Calculations on the monoclinic Cd1 Se1 Te1 Zn1 (010) surface [#9] (8.6 Å film) with DFT (PBEsol) yield an ionization potential of 5.5 eV.
Calculations on neutral antisite lanthanum on the ruthenium sublattice in double perovskite LiLa2RuO6 (40-atom cell) with r²SCAN+rVV10 (remark: not the ground state) yield a net spin moment of the cell of 7 μB and a largest spin moment on one atom of 1.586 μB.
With r2SCAN meta-GGA, we obtain for a neutral O vacancy (site 1 of 3) in RbTaP2O8 [C2/m] (36-atom cell, from the pure elements) a formation energy of 5.1 eV.
With DFT-LDA, we obtain for bismuth at the manganese position in triclinic Br2 Cl2 Mn1 [#2] (1 in 6) a net spin moment of the cell of 14.01 μB and a largest spin moment on one atom of 2.733 μB.